Simulation summary

diffusion of the pair of substitutional S and a vacancy on Co sites along the Σ11 (113)[1-10] symmetric tilt grain boundary in fluorite CoSi2 / RPBE (remark: not checked against measurements; a path might leave an antisite behind; not relaxed in its magnetic state; a lower path may exist) / migration barrier (along [33-2]): 4.08 eV / migration barrier in the easiest direction minus the bulk's: 1.68 eV / migration barrier in the easiest direction minus the bulk's, plus the segregation energy: -0.48 eV
TiAlN2 [I4_1/amd], diffusion of the Fe_N-Vac_N complex, an ordered alloy / RPBE on r²SCAN geometries (remark: not checked against measurements; a lower path may be missing; activation energies built on it missed their lab check) / migration barrier (in all three dimensions): 3.02 eV / top of the highest hop in which the guest moves (above the lowest guest-vacancy pair): 3.02 eV
Ta4N5 [I4/m], Ga_i migration / optB86b-vdW on r²SCAN geometries (remark: not checked against measurements; a lower path may be missing) / migration barrier (along [001]): 3.99 eV / upper bound on the migration barrier (in all three dimensions): 4.82 eV / solution energy at the highest saddle (against bulk Ga): 6.95 eV
IrAl [Pm-3m], Cu diffusion via vacancies, on Al's site, paired with a vacancy of Al / RPBE on r²SCAN geometries (remark: not checked against measurements; an upper bound; activation energies built on it missed their lab check) / migration barrier (in all three dimensions): 2.18 eV / top of the highest hop in which the guest moves (above the lowest guest-vacancy pair): 2.08 eV
Ta2AlC [P6_3/mmc], Y diffusion via vacancies, starting from Y on Al's site and a vacancy of Al, whose lowest pair has Y moved to Ta's site / optB86b-vdW on r²SCAN geometries (remark: not checked against measurements; an upper bound; activation energies built on it missed their lab check) / migration barrier (within the (001) plane): 1.14 eV / top of the highest hop in which the guest moves (above the lowest guest-vacancy pair): 0.94 eV
Mo3Al [Pm-3n], Cr diffusion via vacancies, on Mo's site, paired with a vacancy of Mo / RPBE on r²SCAN geometries (remark: not checked against measurements; an upper bound; activation energies built on it missed their lab check) / migration barrier (in all three dimensions): 2.96 eV / top of the highest hop in which the guest moves (above the lowest guest-vacancy pair): 2.72 eV
TaN [P-6m2], Sb diffusion via vacancies, on N's site, paired with a vacancy of N / PBEsol on r²SCAN geometries (remark: not checked against measurements; a structure wasn't relaxed in its final electronic state; activation energies built on it missed their lab check) / migration barrier (within the (001) plane): 4.47 eV / upper bound on the migration barrier (in all three dimensions): 6.36 eV / top of the highest hop in which the guest moves (above the lowest guest-vacancy pair): 4.47 eV
diffusion of the interstitial O along the coincidence interface of Al3Sc(111) with Si-terminated 3C-SiC(111), matched at 4:13 surface cells, rotated by 13.9°, SiC strained by 4.1% and 4.1% / DFT (r2SCAN) (remark: this method missed its lab check; an idealized interface) / migration barrier (along [10-1]): 1.86 eV / migration barrier (along [-12-1]): 1.86 eV / migration barrier in the easiest direction minus the bulk's: 1.27 eV / migration barrier in the easiest direction minus the bulk's, plus the segregation energy: -0.29 eV
TiAl3 [I4/mmm], Sb diffusion via vacancies, on Al's site, paired with a vacancy of Al / RPBE on r²SCAN geometries (remark: not checked against measurements; an upper bound; activation energies built on it missed their lab check) / migration barrier (within the (001) plane): 0.93 eV / upper bound on the migration barrier (in all three dimensions): 1.61 eV / top of the highest hop in which the guest moves (above the lowest guest-vacancy pair): 0.78 eV
diffusion of the substitutional Mg–Ni-vacancy pair along the Σ3 (111)[1-10] STGB of CsCl-type NiAl / RPBE (remark: not checked against measurements; a path might leave an antisite behind; a lower path may exist) / migration barrier (along [1-10]): 2.32 eV / migration barrier (along [11-2]): 2.32 eV / migration barrier in the easiest direction minus the bulk's: -0.10 eV / migration barrier in the easiest direction minus the bulk's, plus the segregation energy: -0.86 eV
diffusion of the pair of substitutional Sb and a vacancy on Si sites along the coincidence interface of tetragonal WSi2(110) with Ti-terminated TiN(111), matched at 4:9 surface cells, rotated by 0.2°, TiN strained by 1.2% and 0.4% / DFT (PBEsol) (remark: the same calculation in r2SCAN missed its lab check; an idealized interface) / migration barrier (along [-111]): 2.62 eV / migration barrier (in the plane, perpendicular to [-111]): 2.62 eV / migration barrier in the easiest direction minus the bulk's: 1.56 eV / migration barrier in the easiest direction minus the bulk's, plus the segregation energy: 0.47 eV
Mo2C [Pbcn], Pd diffusion via vacancies, on Mo's site, paired with a vacancy of Mo, axes a < c < b / optB86b-vdW on r²SCAN geometries (remark: not checked against measurements; activation energies built on it missed their lab check) / migration barrier (along [001]): 2.85 eV / upper bound on the migration barrier (within the (010) plane): 2.96 eV / upper bound on the migration barrier (in all three dimensions): 2.96 eV / top of the highest hop in which the guest moves (above the lowest guest-vacancy pair): 1.93 eV
NbN [P-6m2], Ti diffusion via vacancies, on Nb's site, paired with a vacancy of Nb / PBEsol on r²SCAN geometries (remark: not checked against measurements; activation energies built on it missed their lab check) / migration barrier (within the (001) plane): 2.99 eV / upper bound on the migration barrier (in all three dimensions): 3.42 eV / top of the highest hop in which the guest moves (above the lowest guest-vacancy pair): 2.40 eV
TiSi2 [Cmcm], Pt_i migration, axes a < c < b / optB86b-vdW on r²SCAN geometries (remark: not checked against measurements) / migration barrier (along [100]): 2.56 eV / migration barrier (within the (010) plane): 2.61 eV / upper bound on the migration barrier (in all three dimensions): 3.55 eV / solution energy at the highest saddle (against bulk Pt): 3.89 eV
HfB2 [P6/mmm], Ag_i migration / HSE06 on r²SCAN geometries (remark: not checked against measurements; a lower path may be missing; a hybrid on so coarse a k-mesh is unreliable in a metal) / migration barrier (within the (001) plane): 4.24 eV
MoN [Pnma], K diffusion via vacancies, on Mo's site, paired with a vacancy of Mo, axes b < c < a / RPBE on r²SCAN geometries (remark: not checked against measurements; the perfect host can distort, which makes this less sure; a structure wasn't relaxed in its final electronic state; activation energies built on it missed their lab check) / migration barrier (along [010]): 2.90 eV / upper bound on the migration barrier (within the (100) plane): 3.18 eV / upper bound on the migration barrier (in all three dimensions): 3.57 eV / top of the highest hop in which the guest moves (above the lowest guest-vacancy pair): 0.05 eV
Pd2Si [P-62m], Co diffusion via vacancies, on Pd's site, paired with a vacancy of Pd / DFT (r2SCAN) (remark: not checked against measurements; a lower path may be missing; activation energies built on it missed their lab check) / migration barrier (within the (001) plane): 1.08 eV / upper bound on the migration barrier (in all three dimensions): 1.13 eV / top of the highest hop in which the guest moves (above the lowest guest-vacancy pair): 1.07 eV